We ran r²SCAN+U on Na4CoO3 in Cc and found that its spontaneous polarisation is 29.9 μC/cm² and its switching barrier upper bound is 18.6 meV/atom. When Nd2O2Te in I4/mmm is calculated with r2SCAN, the mean phonon frequency (Nd) is 136 cm-1, the mean phonon frequency (O) is 407 cm-1 and the mean phonon frequency (Te) is 83 cm-1. When Hf2ZrPd4Sb4 in I-42m is calculated with r2SCAN, the mean on site force constant (Hf) is 173 N/m, the mean on site force constant (Zr) is 175 N/m, the mean on site force constant (Pd) is 151 N/m and the mean on site force constant (Sb) is 149 N/m. When conduction electrons in Nb2MoO8 in P1 is calculated with r²SCAN with spin–orbit coupling, the Seebeck coefficient at 900 K (doping 1e+18 per cm³) is -725 μV/K, the Seebeck coefficient at 900 K (doping 1e+19 per cm³) is -527 μV/K, the Seebeck coefficient at 900 K (doping 1e+20 per cm³) is -334 μV/K and the Seebeck coefficient at 900 K (doping 1e+21 per cm³) is -178 μV/K. When Sr2AgF6 in Cmce is calculated with r2SCAN, the nearest neighbours (Ag–F) is 2.09 Å and the nearest neighbours (Sr–F) is 2.48 Å. When InP3O9 (indium metaphosphate) in Cc (T/K = 600) is calculated with r2SCAN, the lattice thermal conductivity within one 100 nm grain (a) is 1.2 W/(m K), the lattice thermal conductivity within one 100 nm grain (b) is 1.1 W/(m K) and the lattice thermal conductivity within one 100 nm grain (c) is 1.3 W/(m K). When mobile holes (h⁺) in Ag2CdSiTeS3 in Cm is calculated with HSE06 with spin–orbit coupling, the highest power factor over relaxation time (300 K) is 12 ×10¹⁰ W/(m K² s), the highest power factor over relaxation time (600 K) is 28 ×10¹⁰ W/(m K² s) and the highest power factor over relaxation time (900 K) is 40 ×10¹⁰ W/(m K² s). We ran HSE06 with spin–orbit coupling on HfZr2Ni3PdAs4 in Pm and found that its undoped conductivity over relaxation time (best conducting, 300 K) is 37 ×10¹⁸ per Ω m s, its undoped conductivity over relaxation time (best conducting, 600 K) is 41 ×10¹⁸ per Ω m s, its undoped conductivity over relaxation time (best conducting, 900 K) is 45 ×10¹⁸ per Ω m s, its undoped conductivity over relaxation time (second, 300 K) is 33 ×10¹⁸ per Ω m s, its undoped conductivity over relaxation time (second, 600 K) is 35 ×10¹⁸ per Ω m s and its undoped conductivity over relaxation time (second, 900 K) is 36 ×10¹⁸ per Ω m s.